First-principles data

We ran PBEsol+SOC on Ni₄Pt₃Si [P4/mmm, no. 123] (at a pressure of 9 GPa) and found that its density of states within about 0.2 eV of the Fermi energy is 1.052 states/eV per atom, its highest spin magnetic moment among all atomic sites is 0.456 Bohr magnetons and its largest orbital moment magnitude on any atom is 0.054 Bohr magnetons. We ran HISS on AlFe₂Mn [P4/mmm, no. 123] (cell parameters taken from MnFe₂Ga) and found that its density of states within about 0.2 eV of the Fermi energy is 0.319 states/eV per atom, its spin polarization ratio near the Fermi energy is -17.71 % and its highest spin magnetic moment among all atomic sites is 4.048 Bohr magnetons. We ran WC on Ru2AgSn4 [R-3m] and found that its density of states within about 0.2 eV of the Fermi energy is 0.596 states/eV per atom. When ScPtAuCu [Pmmm] (+1.5% biaxial strain in the (001) plane) is calculated with PBEsol, the density of states within about 0.2 eV of the Fermi energy is 0.574 states/eV per atom, the Fermi-surface average of v_F is 4.255 10⁵ m/s, the energy difference ΔE with respect to the unstrained lattice is 2.626 meV atom⁻¹ and the half-trace of the in-plane stress tensor (compression negative) is 2.405 GPa. When Ca₃Pt₄Y [I4/mmm, no. 139] (+1.5% axial strain along [001] at fixed cross-section) is calculated with PBEsol, the density of states within about 0.2 eV of the Fermi energy is 0.313 states/eV per atom, the energy difference ΔE with respect to the unstrained lattice is 1.892 meV atom⁻¹ and the uniaxial normal stress (compression negative) is 1.943 GPa. We ran TASK on MoTa₅W₄ [P4/mmm, no. 123] (+1.5% [110] uniaxial strain) and found that its density of states within about 0.2 eV of the Fermi energy is 0.659 states/eV per atom. When B₂Hf₃N [P-3m1, no. 164] is calculated with r²SCAN+SOC, the density of states within about 0.2 eV of the Fermi energy is 0.258 states/eV per atom. We ran AM05 on Co3Pt7 [C2/m] and found that its density of states within about 0.2 eV of the Fermi energy is 1.239 states/eV per atom, its spin polarization ratio near the Fermi energy is -39.61 % and its highest spin magnetic moment among all atomic sites is 1.873 Bohr magnetons. We ran AM05 on NiRh₅ [P4/mmm, no. 123] and found that its density of states within about 0.2 eV of the Fermi energy is 1.467 states/eV per atom. When Co₂InNb₂ [P4/mbm, no. 127] (-1.5% [100] uniaxial strain) is calculated with GAM, the density of states within about 0.2 eV of the Fermi energy is 0.768 states/eV per atom, the energy difference ΔE with respect to the unstrained lattice is 2.416 meV atom⁻¹ and the uniaxial normal stress (compression negative) is -3.118 GPa. We ran MS2 on Pt3Ni3GeSi2 [I-4m2] (at 6 GPa) and found that its density of states within about 0.2 eV of the Fermi energy is 0.302 states/eV per atom. When Mn₃N [P6₃22, no. 182] ((10-10) plane strained biaxially by -0.8%) is calculated with PBEsol, the density of states within about 0.2 eV of the Fermi energy is 1.257 states/eV per atom, the spin polarization ratio near the Fermi energy is 17.66 %, the highest spin magnetic moment among all atomic sites is 1.030 Bohr magnetons, the energy difference ΔE with respect to the unstrained lattice is 1.658 meV atom⁻¹ and the half-trace of the in-plane stress tensor (compression negative) is -3.485 GPa. When Mo₃Pt₅ [P4/mmm, no. 123] is calculated with r²SCAN+rVV10, the density of states within about 0.2 eV of the Fermi energy is 0.688 states/eV per atom. We ran LDA on P2S2Se [Immm] and found that its density of states within about 0.2 eV of the Fermi energy is 0.271 states/eV per atom. We ran mBEEF on GdTe2 [P4/nmm] (+1% uniaxial strain along [001]) (remark: doubtful) and found that its density of states within about 0.2 eV of the Fermi energy is 0.205 states/eV per atom. We ran LAK on Co₂LaZn₂ [I4/mmm, no. 139] (cell parameters taken from LaPt₂Zn₂) and found that its density of states within about 0.2 eV of the Fermi energy is 0.736 states/eV per atom, its spin polarization ratio near the Fermi energy is -37.37 % and its highest spin magnetic moment among all atomic sites is 1.927 Bohr magnetons.